DFT results

| compound | symmetry | theory | result |
|---|---|---|---|
| cubic Cr1 Fe1 Si1 V1 | F-43m | DFT-r2SCAN | nearest neighbours (Cr–Si) 2.45 Å; nearest neighbours (V–Cr) 2.45 Å; nearest neighbours (V–Fe) 2.45 Å |
| monoclinic C7H10N2O6 | C2/c | r2SCAN+rVV10 | nearest neighbours (H–N) 1.02 Å; nearest neighbours (H–O) 1.02 Å; nearest neighbours (C–H) 1.09 Å; nearest neighbours (C–O) 1.22 Å |
| rhombohedral In4 O8 Sc1 Sr1 | R3m | DFT-r2SCAN | nearest neighbours (Sc–O) 2.07 Å; nearest neighbours (In–O) 2.17 Å; nearest neighbours (Sr–O) 2.33 Å |
| tetragonal F5 Pb1 V1 | I4/m | r2SCAN+U | nearest neighbours (V–F) 1.87 Å; nearest neighbours (Pb–F) 2.34 Å |
| monoclinic Ga6 La1 Pt3 | P21/m | DFT-r2SCAN | nearest neighbours (Pt–Ga) 2.50 Å; nearest neighbours (Ga–Ga) 2.60 Å; nearest neighbours (La–Ga) 3.11 Å |
| tetragonal Au1 Pt9 Zr2 | P4/mmm | DFT-r2SCAN | nearest neighbours (Zr–Pt) 2.77 Å; nearest neighbours (Pt–Pt) 2.82 Å; nearest neighbours (Pt–Au) 2.83 Å |
| SmCo2Al8 | Pbam | DFT-r2SCAN | nearest neighbours (Co–Al) 2.31 Å; nearest neighbours (Sm–Al) 3.11 Å |
| orthorhombic Ga2 Ni5 Zn1 | Cmmm | DFT-r2SCAN | nearest neighbours (Ni–Zn) 2.43 Å; nearest neighbours (Ni–Ga) 2.45 Å; nearest neighbours (Ni–Ni) 2.49 Å |
| orthorhombic Cu2 Si1 Sr1 | Cmcm | DFT-r2SCAN | nearest neighbours (Cu–Si) 2.41 Å; nearest neighbours (Sr–Cu) 3.17 Å |
| ZrNi4 | C2/m | DFT-r2SCAN | nearest neighbours (Ni–Ni) 2.34 Å; nearest neighbours (Zr–Ni) 2.71 Å |
| triclinic C26H26N2S4 | P1 | r2SCAN+rVV10 | nearest neighbours (C–H) 1.08 Å; nearest neighbours (C–C) 1.34 Å; nearest neighbours (C–N) 1.46 Å; nearest neighbours (C–S) 1.73 Å |
| Na9GdGe4S12 | C2 | DFT-r2SCAN | nearest neighbours (Ge–S) 2.19 Å; nearest neighbours (Na–S) 2.78 Å; nearest neighbours (Gd–S) 2.79 Å |